crystal; space group; functional; result
barium cobalt plutonium sulfide (BaCoPuS3); Cmcm, orthorhombic; HSE06; computed smallest direct band-gap energy Eg,dir 0.49 eV
C5H6N4O; P2_1, monoclinic; HSE06; "computed smallest direct band-gap energy Eg,dir 3.26 eV; computed Eg (with SOC) 3.17 eV"
C6H5AgN2O2S; P2_12_12_1, orthorhombic; HSE06; "computed smallest direct band-gap energy Eg,dir 3.40 eV; computed Eg (with SOC) 3.36 eV"
Rb3CuMg2Br9; C2/m; HSE06; computed smallest direct band-gap energy Eg,dir 1.24 eV
BaSrNBr; R3m; HSE06; "computed smallest direct band-gap energy Eg,dir 2.76 eV; computed Eg (with SOC) 2.69 eV"
potassium beryllium phosphide (K4BeP2); R-3m, rhombohedral; GW (G₀W₀@r2SCAN); "computed smallest direct band-gap energy Eg,dir 2.52 eV; quasiparticle renormalization factor Z at the VBM 0.74; Z factor at the conduction band edge 0.80"
C14H11N3O2S; P-1, triclinic; HSE06; "computed smallest direct band-gap energy Eg,dir 2.76 eV; computed Eg (with SOC) 2.76 eV"
EuAsO2Br; P2_1/m, monoclinic; HSE06; computed smallest direct band-gap energy Eg,dir 2.45 eV
K2AgGeBr5; Cmc21; HSE06; "computed smallest direct band-gap energy Eg,dir 2.95 eV; computed Eg (with SOC) 2.92 eV"
cesium potassium indium hydride (Cs2KInH6); Fm-3m, cubic; HSE06; "computed smallest direct band-gap energy Eg,dir 3.36 eV; computed Eg (with SOC) 3.00 eV"
lithium barium vanadium fluoride (LiBaVF6); C2, monoclinic; HSE06; computed smallest direct band-gap energy Eg,dir 3.74 eV
Ni2ZrSnO6; R3; r2SCAN+U; "computed smallest direct band-gap energy Eg,dir 3.77 eV; computed Eg (with SOC) 3.69 eV"
MgB4; Pnma; HSE06; "computed smallest direct band-gap energy Eg,dir 1.10 eV; computed Eg (with SOC) 0.66 eV"
lanthanum neptunium oxide (La2Np2O7); Fd-3m, cubic; HSE06; computed smallest direct band-gap energy Eg,dir 2.43 eV
ZnGeO3; Pmma, orthorhombic; HSE06; "computed smallest direct band-gap energy Eg,dir 2.96 eV; computed Eg (with SOC) 2.96 eV"
HgAl2Se4; Fd-3m; HSE06; "computed smallest direct band-gap energy Eg,dir 1.40 eV; computed Eg (with SOC) 1.26 eV; computed minimum vertical band gap in the presence of SOC 1.26 eV"